Calculated properties

## Al₅Ni₂CoRu₂ (110) surface (P4/mmm, No. 123), 4.2 Å thick film
r2SCAN results
remark: doubtful
net moment: 0.12 μB/atom